rhombohedral V3Re3RuSi in #166, spin polarisation off by r²SCAN => compression modulus 298 GPa
tetragonal FeCo3 in #123 by r²SCAN => compression modulus 199 GPa
tetragonal Li2TiGeO5 in #129 by r2SCAN+rVV10 => compression modulus 107 GPa
Ti2CdC MAX phase by r²SCAN => compression modulus 124 GPa
tetragonal La4SbTe7 in #115 by r²SCAN => compression modulus 57 GPa
orthorhombic BaPa2VN5 in #71 by r²SCAN => compression modulus 185 GPa
tetragonal Sr5Tl3 in #140 by r²SCAN => compression modulus 23 GPa
cubic beryllium chromite in #227 by PBE => compression modulus 195 GPa
LaRh2Cu3 in P6/mmm by r²SCAN => compression modulus 135 GPa
rhombohedral Rb2Au3TlAs2 in #166 by r2SCAN+rVV10 => compression modulus 30 GPa
cubic cesium hexafluorobismuthate in #225 by r²SCAN => compression modulus 10 GPa
cubic Ta3NbC4 in #221 by r²SCAN => compression modulus 334 GPa
cubic CaGdMg2 in #225 by PBE => compression modulus 31 GPa
cubic LiNi3B in #221 by r²SCAN => compression modulus 149 GPa
zinc-blende AlAs in F-43m by r²SCAN => compression modulus 76 GPa [experiment: bulk modulus 77 GPa (zincblende)]
Sr(N3)2 in Fddd by r2SCAN+rVV10 => compression modulus 46 GPa [experiment: bulk modulus 26 GPa]
trigonal zinc sulfate in #152 by r²SCAN => compression modulus 31 GPa
ScW2O6 in P42/mnm by r²SCAN => compression modulus 256 GPa
Lu2NiSn6 in Cmmm by r²SCAN => compression modulus 71 GPa
monoclinic Na3BaNbO5 in #12 by r2SCAN+rVV10 => compression modulus 72 GPa
Ta3MoN4 in P-6m2 by PBE => compression modulus 338 GPa
tetragonal Mo4NiB3 in #140 by r²SCAN => compression modulus 310 GPa
orthorhombic V2B3 in #63, spin polarisation off by r²SCAN => compression modulus 294 GPa
Gd2YbTlN in P4/mmm by r²SCAN => compression modulus 83 GPa
rhombohedral RbMoN2 in #166, spin polarisation off by PBE => compression modulus 106 GPa
trigonal Ta2CH2 in #164 by r²SCAN => compression modulus 232 GPa
hexagonal LaIrGa in #189, spin polarisation off by r²SCAN => compression modulus 68 GPa
orthorhombic thorium digermanide in #65 by r²SCAN => compression modulus 95 GPa
monoclinic dysprosium metaborate in #15 by r2SCAN+rVV10 => compression modulus 146 GPa
tetragonal LuCu2O4 in #88 by r²SCAN => compression modulus 183 GPa
CsLaS2 in R-3m by r²SCAN => compression modulus 39 GPa
tetragonal Li2Mn5Ga3Al2 in #123 by r²SCAN => compression modulus 68 GPa